{"compound": "bilayer of MoSiGeN4 (N-Ge-N-Mo-N-Si-N from the bottom) on MoSi2N4 midway between AbBcBbA BaAcAaB and AbBcBbA CbBaBbC stacking", "system": "sites lettered from the bottom, anions in capitals, strained to a common lattice", "method": "optB86b-vdW", "remark": "not checked against measurements", "E_rel (reference: AbBcBbA BaAcAaB stacking) [meV per unit cell]": 29.91, "distance from the top atomic plane of the lower layer to the bottom atomic plane of the upper layer [Å]": 3.024, "electrostatic potential of the top vacuum region relative to the bottom one [mV]": 573.0}